First-principles data

- orthorhombic Ir7 Ti2 [Fmmm, #69]: DFT (r2SCAN) calculated density 17.51 g cm⁻³, average nearest-neighbor distance 2.543 Å, a 4.800 Å, unit-cell edge length b 9.174 Å, length of lattice vector c 12.41 Å, mean distance between the Ir site and its first-shell neighbors 2.776 Å
- K2NaGeOF5 [I4mm]: hybrid DFT (HSE06) calculated density 3.311 g cm⁻³, average nearest-neighbor distance 2.078 Å, a 5.825 Å, length of lattice vector c 8.419 Å, mean distance between the Ge site and its first-shell neighbors 1.703 Å
- orthorhombic Pd6 Sc1 Ta1 [Amm2, #38]: DFT (r2SCAN) calculated density 11.61 g cm⁻³, average nearest-neighbor distance 2.750 Å, a 7.907 Å, unit-cell edge length b 5.587 Å, length of lattice vector c 16.79 Å
- orthorhombic C2H10N2Se5 [P2_12_12, #18]: r²SCAN+D3(BJ) calculated density 2.714 g cm⁻³, average nearest-neighbor distance 1.324 Å, a 9.937 Å, unit-cell edge length b 12.64 Å, length of lattice vector c 4.451 Å, mean distance between the Se site and its first-shell neighbors 1.728 Å
- tetragonal Ag1 Cu1 O4 Se1 [I-4, #82]: DFT (r2SCAN) calculated density 5.260 g cm⁻³, average nearest-neighbor distance 1.842 Å, a 5.873 Å, length of lattice vector c 5.755 Å, average distance from the Se site to its 4 nearest neighbors 1.679 Å
- rhombohedral As2 Cd1 Rb4 [R-3m, #166]: hybrid DFT (HSE06) calculated density 3.275 g cm⁻³, average nearest-neighbor distance 3.093 Å, a 6.090 Å, length of lattice vector c 28.61 Å, mean distance between the Rb site and its first-shell neighbors 3.888 Å
- cubic Ir7 Zn1 [Fm-3m, #225]: DFT (r2SCAN) calculated density 20.63 g cm⁻³, average nearest-neighbor distance 2.718 Å, a 7.687 Å, average distance from the Zn site to its 12 nearest neighbors 2.718 Å
- tetragonal Cu1 In3 Zr4 [P4/mmm, #123]: DFT (r2SCAN) calculated density 7.752 g cm⁻³, average nearest-neighbor distance 3.016 Å, a 3.128 Å, length of lattice vector c 16.92 Å, average distance from the Cu site to its 12 nearest neighbors 2.934 Å
- rhombohedral Ir3 Mg4 [R-3m, #166]: DFT-PBEsol calculated density 9.935 g cm⁻³, average nearest-neighbor distance 2.609 Å, a 4.483 Å, length of lattice vector c 19.41 Å, mean distance between the Mg site and its first-shell neighbors 2.908 Å
- tetragonal Fe1 Ga4 Sc2 Sn2 [I4/mmm, #139]: DFT-PBEsol calculated density 6.617 g cm⁻³, average nearest-neighbor distance 2.629 Å, a 4.181 Å, length of lattice vector c 19.01 Å, average distance from the Ga site to its 3 nearest neighbors 2.462 Å
- hexagonal Ge3 Ru7 Si1 [P-6m2, #187]: DFT (r2SCAN) calculated density 9.742 g cm⁻³, average nearest-neighbor distance 2.470 Å, a 4.117 Å, length of lattice vector c 11.07 Å, mean distance between the Ru site and its first-shell neighbors 2.730 Å
- trigonal S4 Te2 V1 W2 [P3m1, #156]: rev-vdW-DF2 calculated density 7.218 g cm⁻³, average nearest-neighbor distance 2.511 Å, a 3.250 Å, length of lattice vector c 20.18 Å, average distance from the V site to its 6 nearest neighbors 2.666 Å